coherent rutile TiO$_{2}$/ZrO$_{2}$ multilayer with periodic (100) stacking, 5 and 1 cation planes in turn, stress-free, space group P2, the ideal rutile cell's axes by LDA (remark: not checked against measurements; the rutile cell can't hold a distortion that may lower it; its symmetry isn't settled) => unit cell parameter a 4.598 Å, b 4.586 Å, c-axis length 2.978 Å, formula unit volume V$_{fu}$ 31.39 Å^3, maximum lattice angle deviation from 90° 0.1 degrees
non-polar orthorhombic (Pbcn) Hf0.5Zr0.5O2 with Si on 18.8% of the cation sites, stress-free, one quasi-random Hf13Zr13Si6O64 cell by r2SCAN+rVV10 => mean atomic charge of Si from Bader analysis 3.31 e, mean atomic charge of Hf from Bader analysis 2.72 e, mean atomic charge of Zr from Bader analysis 2.69 e, mean atomic charge of O from Bader analysis -1.41 e
one F atom replacing one O atom in amorphous In-Ga oxide (In:Ga atomic ratio 1:5), at an O site originally bonded to Ga at 1.87 Å, Ga at 1.91 Å, Ga at 1.92 Å by HISS (remark: a learned potential made the glass; not checked against measurements; one site in one model; includes a lasting rearrangement of the glass) => reaction energy for filling the oxygen vacancy with ½F$_{2}$ (charge state 0 → +1, Fermi level at the CBM, negative if favorable) -4.36 eV, reaction energy for filling the oxygen vacancy with ½F$_{2}$ (charge state +2 → +1, Fermi level at the CBM, negative if favorable) -4.70 eV
bare Ru(0001) versus amorphous Si$_{3}$N$_{4}$ with 4.3 NH$_{2}$ and 4.3 NH per nm², initial uptake of bis(ethylcyclopentadienyl)ruthenium after the inhibitor acetic acid (100 Pa; a full layer wherever it stays), precursor at 10 Pa by transition-state theory on r2SCAN+rVV10 (no better than guessing on published processes) (remark: this method missed its lab check on sticking probabilities; first steps on ideal surfaces, not a film's selectivity; one patch of a glass that a learned potential made; the slab has a lower form; this approach missed its lab check on selectivity; uptake on Ru(0001) is rough; uptake on Si3N4 may be too low) => log10 of the relative uptake rate on Ru(0001) versus Si$_{3}$N$_{4}$ at 150 °C -7.8, log10 of the relative uptake rate on Ru(0001) versus Si$_{3}$N$_{4}$ at 250 °C -6.3, log10 of the relative uptake rate on Ru(0001) versus Si$_{3}$N$_{4}$ at 350 °C -5.3
a shorted capacitor of wurtzite Al0.67Sc0.33N (0001) between Al-ended RhAl(001) electrodes, 8 cation planes thick, ordered alloy with zigzag chains of the rarer cation, CsCl-type RhAl strained to fit the film, abrupt single-domain model by PBEsol on r2SCAN+rVV10 geometries (remark: the same calculation in HSE06 missed its lab check; the electrode is strained by up to 5.3%; a band edge may be pinned at the Fermi level) => conduction-band offset from the electrode Fermi level (P away from the interface) 0.24 eV, electron Schottky barrier height with polarization pointing toward the interface 1.24 eV, hole injection barrier at the electrode from which the polarization points away 2.71 eV, hole Schottky barrier height with polarization pointing toward the interface 1.70 eV
gaseous (di-sec-butylamino)silane (SiH3(NsBu2)), C atom (bonded to 3 H and C; C-C 1.52 Å; one of 2 alike), isolated molecule by RPBE ΔSCF on r2SCAN+rVV10 geometries => vacuum-referenced C 1s core-level binding energy calibrated against one experimental peak 290.25 eV, E$_{B}$(C 1s) − E$_{B}$(C 1s of C bonded to 4 H in gas-phase CH$_{4}$) -0.59 eV
SiO$_{2}$/4H-SiC stack with (0001) and (000-1) interfaces, O atom (bonded to 3 Si at 1.75 to 1.78 Å; 1.8 Å from the defect's centre; 4.0 Å into the amorphous SiO2 from the interface at the Si face (0001) of 4H-SiC) at a Si dangling bond (backed by three O) (charge +1; 4.3 Å into the amorphous SiO2 from the interface at the Si face (0001) of 4H-SiC) in a stack by r2SCAN ΔSCF on HSE06 geometries (remark: atoms' shifts narrowly missed their lab check; one small model of the interface) => O 1s CLS vs. the same atom with the defect absent 2.83 eV
wurtzite zinc(II) oxide (P6$_{3}$mc), substitutional Ag on the Zn site, charge 0, spin 1/2, about C3v symmetry, nucleus: Ag with 4 O at 2.08 to 2.21 Å, part of the defect and with the most spin by HSE06 => N↑ − N↓ in the atom's Voronoi cell 0.454 electrons, net s-electron spin within the atom's projector augmented-wave sphere -0.005 electrons, l = 1 component of the spin population in the atom's PAW sphere 0.006 electrons, atomic d spin population ρ$_{d}$ (PAW sphere) 0.432 electrons, f-electron spin density integrated over the atomic PAW sphere 0.001 electrons
fcc Cu(111)/hcp Ru(0001)/fcc Cu(111) junction with 2 atomic layers of Ru, listed from the bottom up, matched at 13:12:13 surface cells, strained by up to 1.8%, each crystal's close-packed rows turned from the last one's by 16° then 16°, the two leads aligned by LAK + Landauer transport (remark: the same calculation in r2SCAN missed its lab check on sharp joins of pure metals; an idealized interface) => specific resistance 0.463 fΩ m², average electron reflection coefficient 34.0 %, G/A (Landauer) 0.7347 ×10¹⁵ S/m²
reaction Ta((CH3)3CN)(N(CH3)2)(NH)* → Ta((CH3)3CN)(N(CH3)2)N* + H* on N-terminated ε-TaN(10-11) by r2SCAN+rVV10//rev-vdW-DF2 (remark: the same calculation in rev-vdW-DF2 missed its lab check) => forward activation barrier from the adsorbed reactant 1.03 eV
electron-impact dissociative attachment of GaOI gas forming GaO and I⁻ by PBE0-D3(BJ)//ωB97X-D3(BJ) (remark: not checked against measurements) => 0 K thermochemical limit for the reaction -0.44 eV
gas-phase reaction Mo(NEt2)5 → MoH(NEt2)4 + EtN=CHMe by transition-state theory on ωB97M(2)//PBE0-D3(BJ) (remark: not checked against measurements) => common logarithm of the unimolecular rate coefficient in the high-pressure limit (s⁻¹), 200 °C -5.0, common logarithm of the unimolecular rate coefficient in the high-pressure limit (s⁻¹), 300 °C -1.8, common logarithm of the unimolecular rate coefficient in the high-pressure limit (s⁻¹), 400 °C 0.5